Computed values

- RuIr2Co in P4/mmm: r2SCAN meta-GGA (remark: doubtful) shear modulus (Hill average) 190.8 GPa, Young's modulus (Hill average) 474.9 GPa, elastic constant C11 609.1 GPa, elastic constant C12 105.6 GPa, elastic constant C13 224.0 GPa, elastic constant C33 461.0 GPa